orthorhombic ordered SnSe0.5S0.5 [Pmc21] | r²SCAN+rVV10 | crystallographic density D_x: 5.57 g/cm3 | signed distance to the hull of all other phases (positive above): 5 meV atom⁻¹ | E_coh: 3.67 eV per atom
K2AuP [Cmcm] | r²SCAN+rVV10 | crystallographic density D_x: 4.67 g/cm3 | signed distance to the hull of all other phases (positive above): -64 meV atom⁻¹ | E_coh: 2.88 eV per atom